DFT results

formula & system & method & remark & result \\
\hline
Cr + Ag system (two neutral atoms in free space) & lowest electronic state found, spin-unrestricted & scalar-relativistic LDA & unlike r2SCAN's & net number of unpaired spins (1.1 Å apart) 1; net number of unpaired spins (1.2 Å apart) 1; net number of unpaired spins (1.3 Å apart) 3 \\
F + Fe system (two neutral atoms in free space) & lowest electronic state found, spin-unrestricted & scalar-relativistic ωB97M-V & unlike r2SCAN's & net number of unpaired spins (0.4 Å apart) 1 \\